Computed values

When a pair made of a substitutional C dopant and a Fe interstitial defect (C_Si–Fe_i) in Si (net spin 3 μB at charge +1 and 2 μB at charge 0, in a metastable form at charge 0) is calculated with hybrid DFT (HSE06) (remark: the pair isn't bound at some charges), the mass-weighted structural difference ΔQ = (Σ mi ΔR_i²)^½ between charge states +1 and 0 is 1.18 amu^½ Å and the ΔR_max between charge states +1 and 0 is 0.06 angstrom.

When O_i near the SiO2/GaN(1-100) interface (0.5 Å into the amorphous SiO2 from interface 1, bonded to 2 Si at charge 0, bonded to 2 Si at charge -2) is calculated with TASK (remark: one site in one model; shallow levels aren't counted; the defect moves or rebonds away from this site), the thermodynamically stable charge state for EF at the GaN valence band maximum is 0.00 e and the stable defect charge state at EF = EC of GaN is -2 e.

When the reaction RhCl3* + B* → RhCl2* + BCl* on Rh(111) precovered with 23.8 B per nm² (1.01 nm² cell) is calculated with rev-vdW-DF2 (remark: this method missed its lab check on clean surfaces' barriers; the surface itself rearranges; the layer rearranges into a lower form than its reference; an adsorbed state may be short-lived; it may split as it lands; the layer has a lower arrangement that the search missed; the barrier may be too high, as the path starts above the reactants' lowest state), the ΔE‡ from the separately adsorbed reactants is 1.34 eV.

When a surface Hf atom (bonded to 6 O, and to O of the adsorbate; 1.8 Å below the adsorbate-free surface's top heavy atom) beside the adsorbed product of the step O-SiH2(NEt2)* + H2O → O-SiH2(OH)* + HNEt2 (earlier: SiH2(NEt2)2 binds at O-H and loses NEt2 as HNEt2) on (-111)-oriented monoclinic HfO2 after surface hydroxylation (2.3 × 10¹⁴ terminal and 2.3 × 10¹⁴ bridging OH groups/cm²) (coverage 0.76 per nm²) is calculated with r2SCAN ΔSCF on r2SCAN+rVV10 geometries (remark: its lab check passed, but had no case like this; the product may have lower forms; less sure for a transition metal in a compound), the Hf 4f7/2 chemical shift referenced to the substrate's own Hf 4f7/2 line is 0.15 eV, the ΔBE_initial(Hf 4f7/2) vs. substrate peak is 0.02 eV and the relaxation contribution to the Hf 4f7/2 chemical shift with respect to the substrate peak is 0.13 eV.

When the reaction NH3(g) → NH2* + H* (dissociative adsorption; NH2 goes to the B atom and H to the N atom) at two bonded surface atoms (bare B and bare N) on clean (10-10) surface of GaN (1.32 nm² cell) is calculated with r2SCAN+rVV10 (remark: this method missed its lab check on barriers; a higher saddle may lie on the way; the adsorbed state is at another site), the transition-state energy relative to the adsorbed state is 1.78 eV.

When F at a vacancy of Ru near Ru on Al's site in Al3Ru2 (space group I4/mmm, No. 139) (replacing one 2a Al atom) is calculated with PBEsol + defect scattering theory (remark: not checked against measurements), the average residual resistivity per at.% over crystal directions, dilute limit is 88.4 μΩ cm per at.%.

When CH3 adsorbed on Al/Rh-terminated RhAl(110) precovered with 5.9 Cl per nm² (1.01 nm² cell) is calculated with optB88-vdW//rev-vdW-DF2 (remark: the same calculation in rev-vdW-DF2 missed its lab check on clean surfaces), the adsorption energy (negative values indicate binding) is -1.53 eV and the coverage-induced change in adsorption energy from the clean surface (positive if weaker) is 0.30 eV.

When In in place of one Si atom 4.5 Å below the Mo/Si-terminated tetragonal MoSi2(110) surface is calculated with rev-vdW-DF2 (remark: this method missed its lab check on pure metals), the ΔE_sub (In from InH3(g) − 3/2 H2(g), Si to Si(s)) is 0.21 eV.